First-principles data

Crystal; Symmetry; Functional; Magnetization M [μB per atom]
MgMnFeO4; P4_122, #91; r2SCAN+U; 0.14